Formula; Symmetry; Method; Result
ZrAuIn; F-43m; the study of doping limits (r²SCAN+rVV10, against HSE06's band edges); "E_CBM − E_pin for n-type doping -0.76 eV; p-type Fermi level limit above E_v -0.23 eV; lower of the two doping limits, each measured into the gap from its band edge -0.76 eV"
ZnSnSbP; Cc; the study of doping limits (r²SCAN+rVV10, against HSE06's band edges); "E_CBM − E_pin for n-type doping 0.27 eV; p-type Fermi level limit above E_v -0.31 eV; lower of the two doping limits, each measured into the gap from its band edge -0.31 eV"
Sc3InS6; R3; the study of doping limits (r²SCAN, against HSE06's band edges); "E_CBM − E_pin for n-type doping 0.10 eV; p-type Fermi level limit above E_v 0.70 eV"
AgMg2AlS4; I-42m; the study of doping limits (r²SCAN, against HSE06's band edges); "E_CBM − E_pin for n-type doping 1.12 eV; p-type Fermi level limit above E_v 0.74 eV; higher of the two doping limits, each measured into the gap from its band edge 1.12 eV"
Ti6In2O; Fm-3m; the study of doping limits (r²SCAN, against HSE06's band edges); "E_CBM − E_pin for n-type doping -0.25 eV; p-type Fermi level limit above E_v -0.15 eV"
CdSiN2; Pna21; the study of doping limits (r²SCAN, against HSE06's band edges); "E_CBM − E_pin for n-type doping -0.07 eV; p-type Fermi level limit above E_v 0.30 eV; lower of the two doping limits, each measured into the gap from its band edge -0.07 eV"
chalcopyrite MgSnP2; -; the study of doping limits (r²SCAN+rVV10, against HSE06's band edges); "E_CBM − E_pin for n-type doping 0.24 eV; p-type Fermi level limit above E_v 0.65 eV"
Be2GeSiAs4; I-4; the study of doping limits (r²SCAN, against HSE06's band edges); "E_CBM − E_pin for n-type doping -0.02 eV; p-type Fermi level limit above E_v -0.40 eV; lower of the two doping limits, each measured into the gap from its band edge -0.40 eV"
Cs2Ga2As2O; C2/m; the study of doping limits (r²SCAN+rVV10, against HSE06's band edges); "E_CBM − E_pin for n-type doping -0.59 eV; p-type Fermi level limit above E_v -0.17 eV"
Al11O15N; P1; the study of doping limits (r²SCAN, against HSE06's band edges); "E_CBM − E_pin for n-type doping 1.55 eV; p-type Fermi level limit above E_v 3.23 eV"
pyrochlore yttrium dititanate; Fd-3m; the study of doping limits (r²SCAN, against HSE06's band edges); "E_CBM − E_pin for n-type doping 0.43 eV; p-type Fermi level limit above E_v 1.56 eV"
Ca14HgCdO16; P4/mmm; the study of doping limits (r²SCAN, against HSE06's band edges); "E_CBM − E_pin for n-type doping 0.85 eV; p-type Fermi level limit above E_v -0.11 eV"